crystal	symmetry	case	theory	remark	result
Ru(C2H5)Cp(CO)2 adsorbed on Ru(0001) precovered with 10.1 O per nm²	-	1.59 nm² cell	optB88-vdW//rev-vdW-DF2	a rough estimate, and no saddle; the path's top lies elsewhere	energy barrier for the molecule to penetrate the adlayer, relative to the gas phase 0.55 eV
one W atom on free-standing monolayer h-BN with a single N vacancy	-	-	r2SCAN+rVV10	this method missed its lab check	Eb at the lowest-energy site, relative to the free atom (positive = bound) 4.69 eV; transition-state energy for penetration relative to the free atom -2.03 eV; adsorption energy at the most stable site relative to bulk W, negative if more stable than the bulk 3.67 eV; energy change on moving one W atom from the bulk to the transition state for crossing the sheet 6.32 eV; energy change from an adatom on the pristine sheet to the most stable site -4.35 eV; transition-state energy of through-layer migration, adatom on the pristine layer as reference -1.69 eV
hydroxylated α-Al2O3(0001) surface with 15.3 bridging OH groups per nm²	-	band of the O-H stretch of OH bonded to two Al (the lower in wavenumber of 2 such; one mode per cell) at the reacting site before the step O-H* + SiMe3Cl → O-SiMe3* + HCl, 1.4 nm² cell	rev-vdW-DF2	not checked against measurements	IR band intensity per simulation cell (electric field along the surface normal) 6.2 km/mol
polar tetragonal (P4mm) KNbO3(001) slab between the (001) faces of two short-circuited silver electrodes	-	17 cation planes thick, ending in NbO2, fcc Ag strained to fit the film, abrupt single-domain model	r2SCAN+rVV10	not checked against measurements	lower principal value of the electrode's lattice-mismatch strain when fitted to the film (positive if stretched) -2.8 %; maximum in-plane principal strain applied to the electrode to match the film (positive for tension) -2.8 %
La-doped wurtzite Al0.67Sc0.33N with La on 16.7% of cation sites	-	(0001) film at 0% biaxial strain, one quasi-random Al24Sc16La8N48 cell	r2SCAN+rVV10	-	effective number of nearest neighbors of Al 3.9; mean bond length around Al 1.922 angstrom; effective number of nearest neighbors of Sc 4.1; mean bond length around Sc 2.112 angstrom; effective number of nearest neighbors of La 4.2; mean bond length around La 2.377 angstrom
SrAg5	P6/mmm	-	DFT-r2SCAN	not checked against measurements	product of bulk resistivity and electron mean free path for current along a, with constant mean free path 15.2 ×10⁻¹⁶ Ω m²; ρλ along the c axis at constant λ 8.20 ×10⁻¹⁶ Ω m²; directionally averaged resistivity–mean free path product, constant-λ approximation 11.8 ×10⁻¹⁶ Ω m²
the gas-phase reaction Si(OMe)3(OCH2CF3) → Si(OMe)3 + OCH2CF3	-	-	ωB97M(2)//PBE0-D3(BJ)	not checked against measurements	BDE_298 531.0 kJ/mol
gas-phase reaction CoCl2(C2H4) → CoCl2 + C2H4	-	-	a collision-limit estimate on ωB97M-V//PBE0-D3(BJ)	not checked against measurements	upper-bound log10 k(p→∞) at 200 °C, with k in s⁻¹ 11.2; upper-bound log10 k(p→∞) at 300 °C, with k in s⁻¹ 12.0; upper-bound log10 k(p→∞) at 400 °C, with k in s⁻¹ 12.6
Si(111):H (1 H per top Si)	-	etch step (*Si)3Si• + HCl(g) → (*Si)3SiCl + H(g) (the dangling bond taking Cl from HCl), 1.15 nm² cell	HSE06-D3(BJ)//r2SCAN+rVV10	not checked against measurements	adsorption energy ΔE_ads of the unreacted species (more negative = more strongly bound) -0.24 eV; E(separated products) − E(separated reactants) 0.25 eV; ΔE (separated reactants → adsorbed products) 0.25 eV; E_des of the gaseous product 0.00 eV
gas-phase dissociative electron attachment e⁻ + ZnCl(StBu) → Zn(StBu)⁻ + Cl	-	-	B2GP-PLYP-D3(BJ)//ωB97X-D3(BJ)	not checked against measurements	thermochemical onset at 0 K 2.80 eV
gaseous Sn(OtBu)3	-	name: tris(tert-butoxo)tin	binary-encounter-Bethe (BEB) theory on Hartree-Fock orbitals with an ωB97M-V threshold	not checked against measurements	total cross section for ionization by electron impact at 8 eV 0.00875 Å²; total cross section for ionization by electron impact at 10 eV 0.229 Å²; total cross section for ionization by electron impact at 12 eV 0.614 Å²; total cross section for ionization by electron impact at 15 eV 3.11 Å²; total cross section for ionization by electron impact at 20 eV 11.3 Å²; total cross section for ionization by electron impact at 30 eV 24.1 Å²
Mo80Al20 in the amorphous state	-	melt-quenched	DFT-PBEsol	one sample is partly crystalline; not fully relaxed; a learned potential made the glass	typical nearest Al–Al distance 2.66 angstrom; typical Al–Mo distance (closest Mo to each Al) 2.59 angstrom; typical nearest Mo–Mo distance 2.54 angstrom
bare Mo(110)	-	reaction Hf(NMe2)4 → C8H23HfN4* + H* (by C-H scission; Hf(NMe2)4 = tetrakis(dimethylamido)hafnium) at a full inhibitor layer of aniline (bound by aniline → C6H6N* + ½ H2; 2.6 per nm²), less one molecule per cell,, 1.54 nm² cell	r2SCAN+rVV10	-	net Bader charge of the reacting C atom at the TS 0.20 e; net Bader charge of the reacting H atom at the TS -0.24 e
a-InGaZnO (In:Ga:Zn = 5:1:6)	-	Zn atom (bonded to 4 O; to 5 O without the defect; 2.57 Å from the defect) at an O vacancy (charge +2; the missing O was bonded to 2 In and 2 Zn; nearest metals Zn at 1.9 Å, In at 2.2 Å, In at 2.3 Å, Zn at 2.6 Å and Ga at 3.2 Å)	DFT-r2SCAN	not checked against measurements; a learned potential made the glass; without the cell's charged background, about 0.2 eV higher per unit of positive charge; with the core hole its sign may differ	initial-state ΔBE(Zn 1s) vs. the Zn mean in the defect-free film 0.46 eV; initial-state contribution to the Zn 1s binding energy shift, referenced to the same atom with no defect present 0.34 eV
a-InGaZnO (In:Ga:Zn = 10:1:1)	-	O atom (bonded to 3 In; 2.76 Å from the defect) at an O vacancy (charge +2; the missing O was bonded to 3 In and 1 Zn; nearest metals In at 2.5 Å, In at 2.5 Å, In at 2.6 Å, Zn at 2.7 Å and In at 3.3 Å)	HSE06 on r2SCAN geometries	such values missed their lab check; a learned potential made the glass	C_Q(¹⁷O) 5.55 MHz
cubic boron arsenide	-	Cl_{As} defect, neutral, 2 unpaired electrons	DFT-HSE06	from a small supercell, whose images affect the defect strongly	minimum principal value of the onsite force-constant tensor Φii of the chlorine atom 3.3 eV/Å²; on-site IFC of Cl (intermediate axis) 9.8 eV/Å²; largest eigenvalue of the on-site force-constant matrix of Cl 11.6 eV/Å²
germanium (100) surface in the 2×1 reconstruction with one bromine atom at each end of every dimer	-	etch step (*Ge)2(*GeBr)GeBr + HBr(g) → (*Ge)2GeBr2 + *GeHBr (HBr breaking the Ge-Ge dimer bond), 1.28 nm² cell	r2SCAN+rVV10	this method missed its lab check on barriers	energy barrier from the adsorbed reactants to the transition state 1.80 eV; barrier height relative to the separated reactants 1.61 eV; backward barrier 1.19 eV; overall Ea (max. rise from any state to a later state) 1.80 eV
[SbCl5(H2O)] in water	-	octahedral, singlet	ωB97M-V/SMD//B3LYP-D4 with no outer waters	-	lowest Sb–Cl bond order (Wiberg) 0.67; highest Wiberg bond index (WBI) between Sb and Cl 0.69; Sb–O(water) Wiberg bond order 0.29
bare Cu(110)	-	inhibitor layer of butanethiol (bound by BuSH → C4H9S* + ½ H2), 1.08 nm² cell, 0.9 molecules per nm²	r2SCAN+rVV10	-	A_vdW/A_surface, with A_vdW the area covered by the molecules' van der Waals spheres 0.32; diameter of the largest gap in the layer 6.8 angstrom; mean z_top of the molecules above the surface 4.2 angstrom
one Ar atom on free-standing pristine monolayer InSe	-	-	rev-vdW-DF2 on r2SCAN+rVV10 geometries	r2SCAN+rVV10 missed its lab check on the few such cases measured	energy of physisorption (negative if energetically favourable) -0.077 eV; energy at the minimum within the aperture relative to the separated gas and sheet 2.23 eV
the aqueous cleavage of the Ti-O bond of Ti(OH)2F-OTi(OH)3 (a cluster model of TiO2) by F⁻	-	3 further explicit waters, etchant at 1 mol/L, a path on which the metal first binds the new group	B3LYP-D4/C-PCM	this method missed its lab check; the metal has fewer neighbors than in many solids, so may react far more easily than its film; the metal may hold too few waters; ωB97M-V's barriers on metals are below measured ones; forms with a further bridge, which can be much lower, were left out	free energy rise between the two structures that determine the ωB97M-V barrier (25 °C) 48.5 kJ/mol
a-InGaZnO (In:Ga:Zn = 1:3:2)	-	H atom (neighbours Zn at 1.67 Å (which has 3 O), In at 1.81 Å (5 O); nearest O at 2.48 and 2.57 Å) at interstitial H (charge -1; as H on metal; nearest metals Zn at 1.7 Å, In at 1.8 Å, Ga at 2.8 Å, In at 3.2 Å and Zn at 3.2 Å)	HSE06 on r2SCAN geometries	such values missed their lab check, which had only other elements; a learned potential made the glass; the structure isn't a minimum in HSE06; usually not the lowest form at this charge	²H NMR quadrupolar coupling parameter C_Q 0.067 MHz; asymmetry ηQ of the quadrupole coupling tensor 0.47
the reaction Ta(C2H5)(CH3)3Cl* → Ta(CH3)3Cl* + C2H5* on Al-terminated Al3Ta(110)	-	-	r2SCAN+rVV10//rev-vdW-DF2	this method puts whole depositions too far uphill	reaction energy with each species adsorbed separately -0.84 eV
unsupported (101) thin film of I41/amd anatase TiO2 with a thickness of 4 metal-atom layers	-	2×1 cell, with 4 H2O taken up on each face per 39 Å² cell	r2SCAN+rVV10	not checked against measurements; some molecules are loosely bound and turn easily; sensitive to the arrangement of H; the k-mesh can miss a band edge	ionisation energy I (mean of top and bottom faces) 7.62 eV; depth of the conduction band minimum below the vacuum level, averaged over both faces 4.92 eV; calculated energy gap (counting any surface states) 2.70 eV
NH2CH2CH2N* dissociation to NHCH2CH2N* + H* on the NiAl(110) surface exposing both Al and Ni	-	-	r2SCAN+rVV10//rev-vdW-DF2	the same calculation in rev-vdW-DF2 missed its lab check	activation energy from the adsorbed reactant 1.13 eV
Rh2Si	Pnma	-	PBEsol + Boltzmann transport	the same calculation in r2SCAN missed its lab check; the mean free path is too short for Boltzmann transport to be reliable	phonon-limited electrical resistivity along a at 373 K 55.8 μΩ-cm; ρb(373 K), phonon-limited 70.1 μΩ-cm; c-axis phonon-limited resistivity at 373 K 49.5 μΩ-cm; directionally averaged electron-phonon resistivity at 373 K 57.3 μΩ-cm
gaseous Cu(dmap)	-	name: (1-dimethylamino-2-propoxo)copper	ωB97M-V//ωB97X-D3(BJ)	-	Cu 3d weight in the hole orbital created by vertical ionization 40 %; O 2p weight in the hole orbital created by vertical ionization 40 %; N 2p weight in the hole orbital created by vertical ionization 7 %; hole-orbital RMS radius (vertical ionisation) 1.6 angstrom
a-InGaZnO (In:Ga:Zn = 4:2:3)	-	In atom (bonded to 6 O; 2.78 Å from the defect) at interstitial H (charge -1; as a hydroxyl; nearest metals In at 2.6 Å, In at 2.8 Å, Zn at 2.8 Å, In at 2.9 Å and Zn at 3.0 Å)	LAK on r2SCAN geometries	such values missed their lab check, which had only other elements; a learned potential made the glass; it may ionize in a larger cell; metals trap two of the electrons, and in HSE06 such forms are almost never as stable as charge +1	¹¹⁵In quadrupolar coupling constant C_Q -178 MHz
BiSbTe3	P2/m	La_{Bi} defect, an ordered alloy, with the pure elements as reservoirs	r2SCAN+rVV10 with HSE06 band edges	an unsure finite-size correction; not checked against measurements	formation energy with the Fermi level at midgap -3.40 eV; stable charge state q at midgap EF 0.00 e
gaseous Ti(NMe2)3	-	name: tris(dimethylamido)titanium	ωB97X-D3(BJ)	-	Ti(center)–N(ligand) distance 1.915 angstrom; angle N-Ti-N 120 degrees
formation of [MoOF(OH)4]²⁻ and H⁺ from [MoOF(OH)3]⁻ and H2O in water	-	-	r2SCAN-D4/SMD//B3LYP-D4 with 12 explicit outer waters	the same calculation in ωB97M-V/SMD missed its lab check; the method's mean absolute error on like measurements is 2.6 log units	pK_a at 25 °C 6.5
intermediate in the aqueous oxidation of the Si-Si bond of SiH2(OH)-Si(SiH3)(GeH3)2 (a cluster model of SiGe) by peracetic acid	-	3 further explicit waters, etchant at 1 mol/L, multistep oxidation; at this point: adduct	ωB97M-V/SMD//B3LYP-D4	-	Wiberg index of the scissile Si–Si bond to the leaving group 0.84; intrinsic atomic orbital (IAO) charge on the Si center 0.97 e; leaving-silicon IAO charge -0.15 e